Calculated properties

Compound & Case & Method & Remark & Energy of mixing from MoTe2 and WTe2 as such sheets [meV/atom] \\
\hline
ordered Mo$_{0.75}$W$_{0.25}$Te$_2$ & 2D form & Stillinger-Weber (force field) & doubtful: the cell and its end members may not have kept one structure & 0.001 \\